Calculated properties

tetragonal CaMgAu₂Si (I-4m2), on the lattice of CaMgAu2Al / HSE06 hybrid DFT / near-Fermi-level density of states (DOS, window half-width ≈ 0.2 eV): 0.445 states/eV per atom
Al7P2AsSb4 (R3m) / DFT (PBEsol) / transverse elastic wave velocity in the polycrystal: 2.978 km s⁻¹ / Debye temperature from elastic wave velocities: 334.9 K